formula  symmetry  case  theory  remark  result
Si(100)(2×1) with 0.5 ML NH2 and 0.5 ML H paired on each dimer, with NH2 confined to one side of the row  -  O atom (in C5H8O2; bonded to H and C; accepting an H bond from N, donating an H bond to O) of reacted acetylacetone (enol) (inserted into a surface Si-Si bond), coverage 0.85 per nm²  HSE06 ΔSCF on r2SCAN+rVV10 geometries  not checked against measurements; other products may be lower  core-level O 1s binding-energy shift (relative to O bonded to H and C in gaseous Hacac) -1.50 eV
wurtzite GaN  P63mc  interstitial Ni, charge +1, spin 1/2, about Cs symmetry, nucleus: Ga with 4 N at 1.89 to 2.05 Å and 1 Ni at 2.42 Å, 2.42 Å from the atom with the most spin  HSE06  the isotropic part lacks core polarization  principal ⁶⁹Ga hyperfine value (smallest in size) -12.6 MHz; principal ⁶⁹Ga hyperfine value (middle in size) -13.3 MHz; principal ⁶⁹Ga hyperfine value (largest in size) -14.8 MHz
AlCl3 adsorbed on monolayer MoSe2 (freestanding)  -  coverage 0.66 per nm², intact  rev-vdW-DF2//r2SCAN+rVV10  not checked against measurements  adsorption energy (against half a free Al2Cl6 molecule) -0.08 eV
an adlayer of atomic Br on Si-terminated hexagonal MoSi2(10-11)  -  1.07 nm² cell  rev-vdW-DF2  not checked against measurements; the surface itself rearranges; may be far too high, as forms that rebuild the surface were set aside  mean formation energy per adsorbate (11.2 per nm², against Br2(g)) -1.11 eV
InGaZnO4 with an amorphous structure  -  In atom (bonded to 5 O; 3.55 Å from the defect) at interstitial H (charge -1; as H on metal; nearest metals Zn at 1.7 Å, In at 1.9 Å, Zn at 2.6 Å, Zn at 3.4 Å and Ga at 3.4 Å)  LAK on r2SCAN geometries  such values missed their lab check, which had only other elements; a learned potential made the glass; usually not the lowest form at this charge  quadrupole coupling C_Q of ¹¹⁵In 122 MHz
MoCl(CO)2⁻ formation through loss of neutral CO in DEA to gaseous MoCl(CO)3  -  -  PBE0-D3(BJ)//ωB97X-D3(BJ)  not checked against measurements  thermochemical threshold energy at 0 K -0.45 eV
a-SiO2 with an OH site density of 4.1 sites/nm²  -  reaction [C4H12NSi]* + Ru(chd)(CO)3 → [C4H12NSi]Ru(chd)(CO)2* + CO (Ru(chd)(CO)3 = tricarbonyl(1,3-cyclohexadiene)ruthenium) at a full inhibitor layer of bis(dimethylamino)dimethylsilane (bound by SiMe2(NMe2)2 + H* → SiC4H12N* + C2H7N; 2.1 per nm²), less one molecule per cell,, 1.45 nm² cell  HSE06-D3(BJ)//r2SCAN+rVV10  not checked against measurements; one patch of a glass that a learned potential made; the reference layer relaxed to a lower form; the slab has a lower form  reaction energy (from the separated reactants to the adsorbed products) 0.56 eV; reaction energy (from the separated reactants to the separated products) 0.72 eV
C2 Mo1 Y1  Pnma  r2SCAN structure, axes b < a < c  PBEsol + Boltzmann transport with a constant mean free path  the same calculation in r2SCAN missed its lab check; the mean Hall coefficient's sign depends on the scattering that is assumed  ordinary weak-field Hall coefficient at 295 K (negative if electron-like) (field along a) 0.973 ×10⁻¹⁰ m³/C; ordinary weak-field Hall coefficient at 295 K (negative if electron-like) (field along b) -6.82 ×10⁻¹⁰ m³/C; ordinary weak-field Hall coefficient at 295 K (negative if electron-like) (field along c) 5.35 ×10⁻¹⁰ m³/C; ordinary weak-field Hall coefficient at 295 K (negative if electron-like) (averaged over directions) -0.164 ×10⁻¹⁰ m³/C
gaseous TiHF  -  name: fluorohydridotitanium  ωB97X-D3(BJ)  -  zero-point energy 0.165 eV
gas-phase dissociative ionization e⁻ + MoCl4(NCMe) → MoCl3(NCMe) + Cl⁺ + 2 e⁻  -  NCMe: acetonitrile  ωB97M-V//ωB97X-D3(BJ)  not checked against measurements  thermochemical threshold energy at 0 K 16.34 eV
single iridium adatom on iridium (111) with tin on a quarter of the top-layer lattice sites  -  -  r2SCAN+rVV10  the added element's arrangement is assumed  distance to the nearest Ir atom (at the easiest hop's saddle) 2.37 Å; height above the clean surface's outermost atom (at the easiest hop's saddle) 1.48 Å; Bader charge (at the easiest hop's saddle) -0.33 e; magnitude of its Hirshfeld spin moment (at the easiest hop's saddle) 0.58 μB
oxygen vacancy in amorphous In–Ga–Zn–O (In:Ga:Zn = 2:3:1)  -  mean over O sites bonded to 3 In  r2SCAN  a learned potential made the glass; not checked against measurements  energy relative to the average O site (charge +2) -0.13 eV
bimolecular surface step from Al(N(CH3)2)2* + RuCl2(CO)3* to Al(N(CH3)2)2Cl* + RuCl(CO)3* on RuAl(100) terminated by Al atoms  -  -  harmonic transition-state theory on r2SCAN+rVV10//rev-vdW-DF2  the same calculation in rev-vdW-DF2 missed its lab check on barriers; close to its periodic image, so may depend on the cell's size; a lower path, on which other bonds change too, may exist; a lower minimum lies just before the saddle  log10 of the forward rate constant in s⁻¹ (200 °C, per site at unit coverages) 11.1; log10 of the forward rate constant in s⁻¹ (300 °C, per site at unit coverages) 11.4; log10 of the forward rate constant in s⁻¹ (400 °C, per site at unit coverages) 11.5
penetration of atomic carbon into the silicon-terminated (111) surface of NiSi2  -  2.0 C atoms/nm², from its most stable site on the surface to that up to 2.58 Å deep  RPBE + harmonic transition-state theory on rescaled rev-vdW-DF2 geometries and vibrations  not checked against measurements  log10 of the rate constant in s⁻¹ (200 °C) 4.3; log10 of the rate constant in s⁻¹ (300 °C) 5.8; log10 of the rate constant in s⁻¹ (400 °C) 6.9
B3 Co1 V1  Cmcm  r2SCAN structure, axes c < a < b  LAK  -  product ρλ of resistivity and mean free path (constant mean free path, along a) 11.2 ×10⁻¹⁶ Ω m²; product ρλ of resistivity and mean free path (constant mean free path, along b) 29.3 ×10⁻¹⁶ Ω m²; product ρλ of resistivity and mean free path (constant mean free path, along c) 10.5 ×10⁻¹⁶ Ω m²; product ρλ of resistivity and mean free path (constant mean free path, from the conductivity's mean over directions) 13.7 ×10⁻¹⁶ Ω m²
beta-SiC  -  Co at the C position (Co_C), charge +1, Co relaxed off the site, like an interstitial beside a vacancy, no free-carrier scattering, 1e20 defects/cm³  HSE06 (partly with r2SCAN force constants) + T-matrix and Boltzmann transport  the same calculation in r2SCAN missed its lab check on dopants that give free carriers; the defect's scattering is probably a little low; may not be converged in the phonon mesh; from a small supercell, whose images affect the defect strongly; rough, as a distortion around the defect is nearly unstable  reduction of the lattice thermal conductivity at 300 K 71 %; added thermal resistivity at 300 K 4.5 m K/kW
the gas-phase dissociative electron attachment e⁻ + Si(CF3)F → SiF + CF3⁻  -  -  PBE0-D3(BJ)//ωB97X-D3(BJ)  not checked against measurements  thermochemical threshold energy at 0 K 1.32 eV
a-HfO2 with an OH site density of 6.7 sites/nm²  -  reaction O-H* + Hf(NMe2)4 → O-Hf(NMe2)3* + HNMe2 (Hf(NMe2)4 = tetrakis(dimethylamido)hafnium) at a full inhibitor layer of methanethiol (bound by MeSH + OH* → CH3S* + H2O; 3.3 per nm²), less one molecule per cell,, 1.19 nm² cell, gas at 10 Pa  transition-state theory on HSE06-D3(BJ)//r2SCAN+rVV10  not checked against measurements; one patch of a glass that a learned potential made; with estimated vibrations  log10 of the net rate per site in s⁻¹, ignoring competing reactions (150 °C) 4.1; log10 of the net rate per site in s⁻¹, ignoring competing reactions (250 °C) 4.1; log10 of the net rate per site in s⁻¹, ignoring competing reactions (350 °C) 4.0
(Lu, Ta)-codoped t-Hf0.5Zr0.5O2 (P42/nmc) with dopants on 3.12% and 3.12% of cation sites, respectively  -  stress-free, one quasi-random Hf15Zr15LuTaO64 cell  r2SCAN+rVV10  -  effective coordination number of Ta 4.5; mean bond length of Ta 1.945 Å; effective coordination number of O 3.3; mean bond length of O 2.142 Å
the gas-phase reaction GeH3(vinyl) → GeH4 + C2H2  -  -  ωB97M-V//PBE0-D3(BJ)  not checked against measurements  reaction enthalpy at 298 K 158.2 kJ/mol; Gibbs energy of reaction at 298 K and 1 bar 123 kJ/mol; Gibbs energy of reaction at 500 K and 1 bar 99 kJ/mol; Gibbs energy of reaction at 700 K and 1 bar 74 kJ/mol
a Ga dangling bond (backed by two As and one O) near the interface of Al2O3 on cation-terminated In0.5Ga0.5As(001)  -  0.4 Å into the In0.5Ga0.5As from interface 1, the upper cation-terminated (001) face of In0.5Ga0.5As against Al2O3, Fermi level at the VBM of In0.5Ga0.5As, against H2 molecules  HISS  one site in one model; not checked against measurements  formation energy from the H-passivated site (charge +1) -0.10 eV; formation energy from the H-passivated site (charge 0) 0.91 eV; formation energy from the H-passivated site (charge -1) 2.08 eV
amorphous HfO2 on monolayer MoS2  -  Hf atom (bonded to 5 O at 1.93 to 2.13 Å; 2.6 Å from the defect's centre; 2.2 Å into the amorphous HfO2 from the interface) at an O vacancy (charge +2; 2.1 Å into the amorphous HfO2 from the interface) in a stack  r2SCAN ΔSCF on HSE06+D3(BJ) geometries  atoms' shifts narrowly missed their lab check; one small model of the interface; the frozen core made Hf's shifts 21% too large in test molecules  core-level Hf 4f binding-energy shift (relative to the same atom without the defect) 0.44 eV
o-Hf0.25Zr0.75O2 (Pca2₁, polar) with 4.69% of O sites vacant and uncompensated  -  stress-free, one quasi-random Zr24Hf8O61 cell, uniform polarization reversal with oxygen crossing the cation planes, through Pbcm  r2SCAN+rVV10  not checked against measurements  switching barrier 108.8 meV per formula unit; energy of the reversed state relative to the start, with the dopants left in place 3.1 meV per formula unit; spontaneous polarization (half the charge switched along c) 63.9 μC/cm²
As2 Se3  C2/m  Cr at the As position (Cr_As), on the 4i site with 6 Se neighbours at a mean 2.68 Å, with the pure elements as reservoirs  r2SCAN+rVV10 with HSE06 band edges  not checked against measurements  formation energy with Fermi level in mid gap -1.98 eV; most stable charge with Fermi level in mid gap 0.00 e